{"formula": "CoH(PF3)/Co(0001)", "xc": "rev-vdW-DF2", "remark": "a ligand is bound by another atom than usual; some starts fell apart, so it may be short-lived", "shortest bond between an Co atom of the adsorbate and an Co atom of the surface [Å]": 2.20, "minimum adsorbate–surface P–Co distance [Å]": 2.04, "minimum adsorbate–surface H–Co distance [Å]": 1.77, "longest intra-adsorbate F-P bond length [Å]": 1.70, "intramolecular Co–F bond length of the adsorbed species [Å]": 2.14, "intramolecular Co–H bond length of the adsorbed species [Å]": 1.75}